{"compound": "wurtzite indium arsenide", "method": "PET-OMAD-S (machine-learned potential)", "Voigt–Reuss–Hill shear modulus [GPa]": 24.31, "Hill Young's modulus EH [GPa]": 63.15, "single-crystal elastic constant C11 [GPa]": 86.51, "single-crystal elastic constant C12 [GPa]": 39.99, "single-crystal elastic constant C13 [GPa]": 29.89, "single-crystal elastic constant C33 [GPa]": 98.69, "experiment": "InAs (F-43m): Young's modulus = 74 GPa; InAs (zincblende, F-43m): shear modulus = 31.4 GPa (isotropic polycrystal average)"}
{"compound": "Ba2SiN2Cl2", "space_group": "C2/m", "method": "r²SCAN+rVV10", "Voigt–Reuss–Hill shear modulus [GPa]": 12.61, "Hill Young's modulus EH [GPa]": 33.98, "νH": 0.348, "aggregate compressional wave velocity VP [km/s]": 3.828, "transverse sound velocity vt of the polycrystalline aggregate [km/s]": 1.849}
{"compound": "Mg2Re2O7", "space_group": "Fd-3m", "method": "PET-OMat-S (machine-learned potential)", "Voigt–Reuss–Hill shear modulus [GPa]": 70.01, "Hill Young's modulus EH [GPa]": 182.0, "single-crystal elastic constant C11 [GPa]": 245.3, "single-crystal elastic constant C12 [GPa]": 104.1, "single-crystal elastic constant C44 [GPa]": 69.65, "νH": 0.299}
{"compound": "ordered In0.5Ga0.5Se", "space_group": "P6_3mc", "method": "SevenNet-l3i5+D3(BJ) (machine-learned potential)", "Voigt–Reuss–Hill shear modulus [GPa]": 12.22, "Hill Young's modulus EH [GPa]": 32.42, "single-crystal elastic constant C11 [GPa]": 66.91, "single-crystal elastic constant C12 [GPa]": 34.59, "single-crystal elastic constant C13 [GPa]": 12.96, "single-crystal elastic constant C33 [GPa]": 41.99}
{"compound": "Zn3Cd3MgSe7", "space_group": "R3m", "method": "PET-OMat-S (machine-learned potential)", "Voigt–Reuss–Hill shear modulus [GPa]": 19.26, "Hill Young's modulus EH [GPa]": 50.95, "single-crystal elastic constant C11 [GPa]": 76.66, "single-crystal elastic constant C12 [GPa]": 33.61, "single-crystal elastic constant C13 [GPa]": 30.37, "single-crystal elastic constant C33 [GPa]": 89.11}
{"compound": "VWO4", "space_group": "I-4m2", "method": "PET-OMat-S (machine-learned potential)", "Voigt–Reuss–Hill shear modulus [GPa]": 52.64, "Hill Young's modulus EH [GPa]": 142.8, "single-crystal elastic constant C11 [GPa]": 321.4, "single-crystal elastic constant C12 [GPa]": 160.2, "single-crystal elastic constant C13 [GPa]": 98.84, "single-crystal elastic constant C33 [GPa]": 200.2}
{"compound": "MgKCsSe2", "space_group": "P-4m2", "method": "LDA", "Voigt–Reuss–Hill shear modulus [GPa]": 9.66, "Hill Young's modulus EH [GPa]": 26.03, "single-crystal elastic constant C11 [GPa]": 39.47, "single-crystal elastic constant C12 [GPa]": 23.07, "single-crystal elastic constant C13 [GPa]": 20.24}
{"compound": "Nb2TaCN2", "space_group": "P3m1", "method": "MACE-MPA-0 (machine-learned potential)", "Voigt–Reuss–Hill shear modulus [GPa]": 127.5, "Hill Young's modulus EH [GPa]": 339.8, "single-crystal elastic constant C11 [GPa]": 550.5, "single-crystal elastic constant C12 [GPa]": 246.2, "single-crystal elastic constant C13 [GPa]": 201.6, "single-crystal elastic constant C33 [GPa]": 653.6}
{"compound": "rock-salt barium oxide", "space_group": "Fm-3m", "method": "r2SCAN", "Voigt–Reuss–Hill shear modulus [GPa]": 38.95, "Hill Young's modulus EH [GPa]": 99.64, "single-crystal elastic constant C11 [GPa]": 135.9, "single-crystal elastic constant C12 [GPa]": 44.80, "single-crystal elastic constant C44 [GPa]": 35.08, "experiment": "shear modulus = 36.7 GPa (rock salt, 280 K, adiabatic, Hill average of single-crystal constants, ultrasonic pulse), C11 = 126 GPa, C12 = 50 GPa, C44 = 34.4 GPa (rocksalt)"}
{"compound": "CaSr2O3", "space_group": "P-3m1", "method": "rigid-ion Morse (force field)", "Voigt–Reuss–Hill shear modulus [GPa]": 48.00, "Hill Young's modulus EH [GPa]": 121.9, "single-crystal elastic constant C11 [GPa]": 147.0, "single-crystal elastic constant C12 [GPa]": 50.34, "single-crystal elastic constant C13 [GPa]": 66.02, "single-crystal elastic constant C33 [GPa]": 135.4}
{"compound": "ordered In0.75Ga0.25Te0.25Se0.75", "space_group": "P3m1", "method": "PET-OMat-S+D3(BJ) (machine-learned potential)", "Voigt–Reuss–Hill shear modulus [GPa]": 14.58, "Hill Young's modulus EH [GPa]": 37.25, "single-crystal elastic constant C11 [GPa]": 61.04, "single-crystal elastic constant C12 [GPa]": 22.35, "single-crystal elastic constant C13 [GPa]": 14.24, "single-crystal elastic constant C33 [GPa]": 37.47}
{"compound": "Pt7Co6Fe", "space_group": "P4/mmm", "method": "MACE-MPA-0 (machine-learned potential)", "Voigt–Reuss–Hill shear modulus [GPa]": 108.5, "Hill Young's modulus EH [GPa]": 281.7, "single-crystal elastic constant C11 [GPa]": 423.4, "single-crystal elastic constant C12 [GPa]": 111.0, "single-crystal elastic constant C13 [GPa]": 181.7, "single-crystal elastic constant C33 [GPa]": 306.2}